DFT results

Task: estimate the SevenNet-0+D3(BJ) (machine-learned potential) result for Be2SrNa2F8 (R-3m) (remark: without LO-TO splitting).
Answer: top zone-centre optical mode 803 cm-1

Q: What does PET-MAD-S 1.6 (machine-learned potential) give for Cu5Si (C2/m) (remark: without LO-TO splitting)?
A: The top zone-centre optical mode is 287 cm-1.

Q: What does PET-MAD-S 1.6 (machine-learned potential) give for ordered CdSnSe0.5S1.5 (I4/mmm) (remark: without LO-TO splitting)?
A: The top zone-centre optical mode is 222 cm-1.

Q: What does rVV10 give for C4H11NO2 (P21/c) (at 4.5 GPa) (remark: without LO-TO splitting)?
A: The top zone-centre optical mode is 3363 cm-1.

Q: What does DFT-PBEsol give for CdBaPF (P4/nmm) (remark: without LO-TO splitting)?
A: The top zone-centre optical mode is 291 cm-1.

Q: What does HSE06+D3(BJ) give for C30H32N2O2 (P-1) (at 2 GPa) (remark: doubtful: the cell isn't fully relaxed; without LO-TO splitting)?
A: The top zone-centre optical mode is 3242 cm-1.

Task: estimate the DFT-r2SCAN result for CuUP2 (P4/nmm) (remark: doubtful; without LO-TO splitting).
Answer: top zone-centre optical mode 336 cm-1

Q: What does PET-OMat-S (machine-learned potential) give for Zn2Ni9Fe (P4/mmm) (remark: without LO-TO splitting)?
A: The top zone-centre optical mode is 282 cm-1.

Q: What does r2SCAN+D3(BJ) give for C7H13Cl2N (P212121) (remark: without LO-TO splitting)?
A: The top zone-centre optical mode is 3139 cm-1.

Q: What does PET-OMAD-S (machine-learned potential) give for LiV7 (I4/mmm) (remark: without LO-TO splitting)?
A: The top zone-centre optical mode is 482 cm-1.

Task: estimate the PET-MAD-S 1.6 (machine-learned potential) result for In3Ga3P5As (P3m1) (remark: without LO-TO splitting).
Answer: top zone-centre optical mode 375 cm-1

Q: What does rVV10 give for C13H9BrN2O2Te (P21/c) (remark: without LO-TO splitting)?
A: The top zone-centre optical mode is 3137 cm-1.